TASK on r2SCAN geometries gives InAlP$_2$(P-4m2):Ge_P 1.56%, 3.4×10²⁰ cm⁻³ (ordered alloy, periodic dopants in charge state q = 0, undoped lattice parameters from r2SCAN, w/o SOC) (remark: not checked against measurements) a computed centroid of the minority-spin Ge p-derived in-gap level, measured from the valence band maximum of 0.51 eV, a computed onset of the minority-spin Ge p-derived gap state above the VBM of 0.43 eV, a computed top of the minority-spin-channel Ge p defect band in the gap, referenced to the VBM of 0.66 eV, a fractional occupation of the minority-spin Ge p level within the gap of 0.0 % and a share on Ge of the minority-spin Ge p level in the gap of 28 %. rev-vdW-DF2 gives the band of the symmetric P-H stretch of PH2 bonded to Si (one mode per cell) at the reacting site after the step PH3(g) → PH2* + H* (at the two atoms of one dimer (bare Si and bare Si)) on clean Si$_{0.25}$Ge$_{0.75}$(001)-2×1 slab (2.5 nm² surface cell) (remark: not checked against measurements; the product may have lower forms) an IR intensity per cell with the field normal to the surface of 0.5 km/mol. r2SCAN+rVV10//rev-vdW-DF2 predicts that the reaction cyclo[CH2CH2CHCHCH]* → CpH* + H* on Rh(100) (remark: the same calculation in rev-vdW-DF2 missed its lab check) has an activation energy from the adsorbed reactant of 0.15 eV. transition-state theory on r2SCAN+rVV10 gives the etch step (*Ge)GeF3 + HF(g) → *GeH + GeF4(g) (HF breaking the last Ge-Ge back bond; once the site has reacted with 2 F2) on Ge(110), with one F on each top Ge atom (1.36 nm² cell) (remark: this method missed its lab check on barriers) a log₁₀[r(1 Torr, 25 °C)/s⁻¹] for reaction from the gas phase (r per free site) of -24.7, a log₁₀[r(1 Torr, 250 °C)/s⁻¹] for reaction from the gas phase (r per free site) of -12.9, a log₁₀[r(1 Torr, 600 °C)/s⁻¹] for reaction from the gas phase (r per free site) of -6.5, a log10 of the rate constant in s⁻¹ for reaction from the adsorbed state at 25 °C of -19.3 and a log10 of the rate constant in s⁻¹ for reaction from the adsorbed state at 250 °C of -6.0. HSE06 on r2SCAN geometries predicts that a Ga atom (with a share of the trapped electrons; neighbours O at 1.86, 1.90 and 1.94 Å; nearest metal Ga at 2.46 Å; 1.56 Å from the defect) at an O vacancy (charge 0; the missing O was bonded to 3 Ga and 1 Zn; nearest metals Ga at 1.6 Å, Ga at 1.8 Å, Ga at 2.1 Å, Zn at 2.7 Å and Ga at 3.5 Å) in amorphous Ga-Zn oxide (Ga:Zn = 5:1) (remark: such values missed their lab check; a learned potential made the glass) has a C_Q(⁷¹Ga) of -19.0 MHz and an asymmetry parameter η of the electric field gradient tensor of 0.59. LAK on r2SCAN geometries gives 3C-SiC (space group F-43m) doped with 1.5×10²¹ cm⁻³ S occupying 3.12% of the C sites (periodic dopants in charge state q = 0, undoped lattice parameters from r2SCAN, w/o SOC) (remark: not checked against measurements) a shift of the valence band maximum on doping, referenced to the host atomic cores of -0.109 eV, a remaining spectral weight at the top of the valence band of 99 %, a S character of the VBM of 1.6 %, a ΔE$_C$ on doping (host-core aligned) of -0.256 eV, a Bloch character retained by the conduction band edge of 99 % and a percentage contribution of sulfur to the conduction band minimum (CBM) of 3.1 %. rev-vdW-DF2 predicts that NH$_2$NH adsorbed on Ru(0001) precovered with 2.9 tmm per nm² (1.02 nm² cell, tmm: trimethylenemethane) has an adsorbate net charge from Bader charge analysis of -0.33 e, an adsorption-induced work function change of -0.36 eV and a harmonic ν$_{max}$ of the adsorbate of 3313 cm⁻¹. HSE06 ΔSCF gives an O atom (bonded to 3 Hf at 2.03 to 2.11 Å; 2.5 Å from the defect's centre; 3.4 Å into the amorphous HfO2 from the interface) at interstitial O (charge -2; 2.8 Å into the amorphous HfO2 from the interface) in a stack of amorphous HfO2 on amorphous SiO2 (remark: atoms' shifts narrowly missed their lab check; one small model of the interface; includes a wider rearrangement of the stack; atoms move off their sites) an O 1s BE shift (reference: mean peak position inside the amorphous HfO$_2$, defect absent) of -0.65 eV.